Computed values

| crystal | symmetry | functional | remark | result |
|---|---|---|---|---|
| Bi3MgZn2O8 | P-1 | r2SCAN meta-GGA | the magnetic order is undecided | max. atomic moment 0.09 Bohr magnetons; μ_0M_s 0.03 T; magnitude of the spin polarisation P at the Fermi energy 21 % |
| Li2NbVS4 | Pmma | r2SCAN+rVV10 | - | max. atomic moment 1.13 Bohr magnetons; μ_0M_s 0.00 T; energy by which FM order is favored over the best competing order -67 meV per magnetic atom |
| iron(III) niobate (FeNbO4) | Pbcn | r2SCAN+U | - | max. atomic moment 4.01 Bohr magnetons; energy by which FM order is favored over the best competing order -76 meV per magnetic atom |
| GdTaO3 | P21 | r2SCAN meta-GGA | - | max. atomic moment 6.84 Bohr magnetons; μ_0M_s 0.00 T; energy by which FM order is favored over the best competing order -4 meV per magnetic atom |